Within PBEsol+D3(BJ), Ba2InSbP in P21/m, #11 (pressurized to 2 GPa) is found to have an electronic density of states near the Fermi level (within about 0.2 eV) of 0.480 states/eV per atom.

Within vdW-DF3-opt2, Al3Te2Se2 in C2/m, #12 (+1.5% (100) biaxial strain, out-of-plane dimension fixed) is found to have an electronic density of states near the Fermi level (within about 0.2 eV) of 0.234 states/eV per atom.

Within r²SCAN, titanium monosilicide (TiSi) in Cmmm, #65 (+1.5% [001] uniaxial strain, lateral dimensions fixed) is found to have an electronic density of states near the Fermi level (within about 0.2 eV) of 0.515 states/eV per atom, a ⟨vF⟩ of 4.580 10⁵ m/s, an energy relative to the unstrained structure of 2.701 meV atom⁻¹ and an applied uniaxial stress (σ > 0 for tension) of 3.935 GPa.

Bi2SbS2 in C2/m, #12 (+3% biaxial strain parallel to (001)) was studied in GGA-PBEsol, where its electronic density of states near the Fermi level (within about 0.2 eV) equals 0.071 states/eV per atom, its energy relative to the unstrained structure equals 6.968 meV atom⁻¹ and its average in-plane stress (tensile positive) equals 1.435 GPa.